Simulation summary

The etch step (*O)2SiF2 + HF(g) + NH3(g) → (*O)SiF3 + *OH + NH3(g) (HF breaking the Si-O back bond, with NH3 as the proton's relay; once the site has reacted with 1 HF) on α-quartz SiO2(10-10) with 7.6 vicinal silanols per nm² (1.31 nm² cell) was studied in r2SCAN+rVV10 (remark: not checked against measurements; a better way to the gas may need less), where its desorption energy of the gaseous product equals 0.67 eV.
The etch step (*Si)SiF3 + Cl(g) → *Si• + SiClF3(g) (Cl• breaking the last Si-Si back bond; once the site has reacted with 2 F2) on Si(111), with one F on each top Si atom (1.15 nm² cell) was studied in rev-vdW-DF2//r2SCAN+rVV10 (remark: not checked against measurements; an adsorbed atom starts beneath the surface; its electronic state is in doubt), where its desorption energy of the gaseous product equals 0.31 eV.
The ligand transfer Cl* + HI → I* + HCl, which hands I to a top Mg atom (originally bonded to 5 Cl) on MgCl₂(101̄4) (simulation cell with a 1.56 nm² cross-section parallel to the surface) was studied in r2SCAN+rVV10 (remark: not checked against measurements; includes a rearrangement after desorption), where its desorption energy of the gaseous product equals -0.15 eV.
The etch step *Al + *NH2 + HCl(g) → *Al-Cl + NH3(g) (HCl turning NH2 into NH3; once the site has reacted with 1 HCl) on AlN(10-10), with one OH on each top Al and one H on each top N (0.93 nm² cell) was studied in HSE06-D3(BJ)//r2SCAN+rVV10 (remark: not checked against measurements; a better way to the gas may need less; includes a rearrangement after desorption; includes the relief of any strain from the step before; other bonds change too; the surface is metastable, as it has a lower form), where its desorption energy of the gaseous product equals 0.20 eV.